With HSE06+D3(BJ), we obtain for an atomically thin sheet of VSn3SSe7 (Pm) (1-layer slab) (remark: doubtful: this k-mesh is coarse for a metal) an ionization potential of 6.34 eV.
Calculations on the (110) surface of K3In2Br5 (I4/mmm) (6.5 Å film) with HSEsol yield an ionization potential of 5.33 eV.
Calculations on the (11-20) surface of Na5HCl4 (R-3m) (3.9 Å film) with HSE06 hybrid DFT yield an ionization potential of 5.81 eV.
Calculations on the KUF6 (11-20) surface (R-3) (t_film = 7.7 Å) with LDA+U yield an ionization potential of 9.13 eV.
Calculations on the CsKCd2P2 (11-20) surface (P-3m1) (t_film = 6.6 Å) with HSE06 hybrid DFT yield an ionization potential of 4.04 eV.
With DFT (PBEsol), we obtain for the rock-salt SrPo (001) surface (t_film = 6.8 Å) an ionization potential of 4.58 eV.
Calculations on the In5GaP6 (100) surface (C2) (t_film = 18.5 Å) with MS0 yield an ionization potential of 5.37 eV.
With vdW-DF-C09, we obtain for the Ca2LaTaO6 (010) surface (C2/m) (t_film = 11.7 Å) an ionization potential of 5.21 eV.
With vdW-DF2, we obtain for the Cs2SnCl6 (10-10) surface (P-3m1) (t_film = 6.2 Å) an ionization potential of 6.57 eV.
Calculations on the SrMnZrN3 (010) surface (P2_1/m) (t_film = 9.9 Å) with HISS (remark: doubtful: this k-mesh is coarse for a metal) yield an ionization potential of 3.66 eV.
Calculations on the Ba2TbNbO6 (100) surface (I4/m) (t_film = 8.9 Å) with DFT (PBEsol) yield an ionization potential of 3.13 eV.
With HSE06 hybrid DFT, we obtain for the Ga5AlP4As2 (010) surface (Cm) (t_film = 11.7 Å) an ionization potential of 5.72 eV.